low-density amorphous InGaZnO4 (4.75 g/cm³), O atom (bonded to 2 Ga and 1 Zn at 1.82 to 2.00 Å), quenched, defect-free, sample ID 8 | r2SCAN with semicore states (remark: such values missed their lab check; a learned potential made the glass) | C_Q(¹⁷O) 4.98 MHz